* Pt3Si in C2/m: r2SCAN+rVV10 electronic DOS in a window of about ±0.4 eV centered on the Fermi energy 0.298 states/eV per atom
* Ge5Te6 in No. 12, (110) surface, 5.8 Å film: DFT (LDA) (remark: doubtful: the cells may differ in a second way, such as a distortion that only some of them made, so their differences needn't come from the stated change) E_vac − EF 4.83 eV
* Rb2MnHgCl6 in R-3, neutral Cl vacancy, 30-atom cell: DFT-PBEsol (remark: not the ground state) net spin magnetization integrated over the cell 14 μ_B, largest on-site spin moment 4.228 μ_B
* NaBiZr2O6 in No. 146, sulfur at the oxygen position (4-fold site), 1 in 18: DFT-HSE06 a 5.774 Å, c lattice constant 14.56 Å, mean dopant–neighbour distance over the 4 closest atoms 2.624 Å, change in average atomic volume 3.386 %
* PtPdAgAl in No. 99, neutral palladium-on-silver antisite defect, 32-atom cell: DFT-r2SCAN mean radial displacement of the defect's first coordination shell (positive outward) -0.018 Å, displacement d_max of the most displaced host atom 0.022 Å
* Sc4Rh2AuCu in No. 166, cobalt at the copper position, 1 in 4: DFT-r2SCAN electronic DOS in a window of about ±0.4 eV centered on the Fermi energy 0.579 states/eV per atom
* Ti2TaAl9 in No. 12: EAM (force field) average volume per atom 16.8 Å³ per atom
* LaBiO4, (001) thin film, about 10 Å thick (on the ordered crystal's own axes), with Se for the outermost O: DFT-PBEsol computed smallest direct gap 0.160 eV
* MoSiGe in No. 153: DFT-r2SCAN (remark: doubtful: two programs disagree under PBEsol) optical constant n at 589 nm 4.852
* FeRuPd6Ni4 in C2/m: SevenNet-l3i5 (machine-learned potential) average volume per atom 13.7 Å³ per atom
* YPd6Zn5 in Cmmm, (010) surface, 6.2 Å film: DFT-PBEsol E_vac − EF 4.48 eV
* IrNiCu2 in No. 99, (110) surface, 5.5 Å film: DFT-r2SCAN E_vac − EF 4.93 eV
* ZrSHBr in No. 160, 2D slab, 1 layer: r2SCAN+D3(BJ) computed electronic band gap 2.44 eV
* NbIrB3 in No. 63, (001) surface, 6.3 Å film: PET-MAD-S 1.6 (machine-learned potential) surface energy γ 2.45 J/m²
* Ta5W in No. 65: DFT-HSE06 electronic DOS in a window of about ±0.2 eV centered on the Fermi energy 0.883 states/eV per atom
* SrAg2GaSn in No. 44, (010) surface, 4.5 Å film: r2SCAN+SOC electronic DOS in a window of about ±0.2 eV centered on the Fermi energy 0.523 states/eV per atom
* Ag2GeSTe2 in No. 8, mercury at the silver position, 1 in 12: DFT (LDA) (remark: doubtful: it includes the strain energy of another functional's geometry) substitution energy -0.08 eV
* BaAu3Si in R3m, (11-20) surface, 16.9 Å film: DFT-HSE06 computed electronic band gap 0.00 eV
* K2MgGeS4 in No. 121, (100) surface, 7.6 Å film: WC VBM depth below vacuum 6.24 eV
* AgZnGa in No. 107, indium at the zinc position, 1 in 9: SOGGA11 (remark: doubtful: it includes the strain energy of another functional's geometry) substitution energy 0.26 eV
* Sc6Al2CN in No. 139, zinc at the aluminum position, 1 in 6: PET-OMat-S (machine-learned potential) substitution energy 0.60 eV
* La2NiAl4Ge2 in I4/mmm, Ca substituting for La, 1 in 8: DFT-r2SCAN substitution energy 0.43 eV
* InGa2AlSb4 in No. 121, silicon at the aluminum position, 1 in 5: DFT-PBEsol (remark: doubtful) substitution energy 0.86 eV
* MgMn2O4 in Fddd, Ti substituting for Mn, 1 in 8: DFT-HSE06 (remark: doubtful) computed largest spacing between adjacent energy levels near the Fermi level 1.871 eV